Simulation summary

At the GGA-PBEsol level, Cd7STe6 [R3m] (+0.5% biaxial strain in the (0001) plane) shows an energy relative to the unstrained cell of 0.257 meV/atom and a mean in-plane stress, positive in tension of 0.364 GPa. At the r2SCAN-L level, tetragonal Cu2 In5 P4 S4 Tl1 [I-42m, no. 121] (remark: doubtful: it includes the strain energy of another functional's geometry) shows an energy of formation of -0.4 eV/atom. According to mBJ, Al7P4Sb3 [R3] (-3% biaxial strain in the (11-20) plane) has a theoretical smallest direct gap of 1.890 eV. At the HSE level, monoclinic Ca1 O8 P2 Zr1 [C2/m, no. 12] (remark: doubtful) shows a hole mass (harmonic mean over directions) of 4.942 m_e. According to MACE-MPA-0 (machine-learned potential), trigonal B1 Ni1 Ti1 [P-3m1, no. 164] has an energy of formation of -0.5 eV/atom. According to WC, hexagonal Ba1 In2 [P6/mmm, no. 191] has a density of states within about 0.2 eV of the Fermi level of 0.680 states/eV per atom and a mean Fermi velocity of 5.552 10⁵ m/s. According to HSE06+D3, C36H30O6 [P-1] has a volume of 9 Å³/atom. At the GGA-PBEsol level, AlGeSb [P-3m1] shows a theoretical band gap of 0.0 eV. Experiment gives Nb (Im-3m) a longitudinal speed of sound of 4.92 km/s (polycrystal, 293 K), a transverse speed of sound of 2.11 km/s (ultrasonic) and a Debye temperature of 276 K (bcc). At the CHGNet 0.3.0 (machine-learned potential) level, bcc niobium shows a longitudinal speed of sound in a polycrystal of 4.161 km/s, a transverse speed of sound in a polycrystal of 1.074 km/s and an elastic Debye temperature of 138.1 K. According to optB88-vdW, Pd2TeSe6 [P-31m] has a bulk modulus of 58 GPa. At the PET-OMat-S (machine-learned potential) level, tetragonal C1 Ca6 Cl6 Te1 [P4/mmm, no. 123] shows an energy of formation of -1.8 eV/atom. At the HSE12s level, trigonal Ge2 Se1 Te3 Zn2 [P3m1, no. 156] shows a theoretical smallest direct gap of 0.489 eV. According to r²SCAN, monoclinic Os1 Ru3 Se4 Te4 [C2/m, no. 12] (-0.75% strain applied along the [100] axis) has a volume of 21 Å³/atom. At the HSE level, triclinic Ag2 Ga2 S1 Se3 [P1, no. 1] (P1-type order, 67% pairs of dissimilar atoms) shows a theoretical band gap of 1.7 eV. According to HSE, orthorhombic Al1 Hf2 O5 [Cmcm, no. 63] has a density of states within about 0.4 eV of the Fermi level of 0.142 states/eV per atom. At the SevenNet-0 (machine-learned potential) level, NbZn2Co [P4/mmm] (remark: without LO-TO splitting) shows a top optical phonon of 214 cm-1.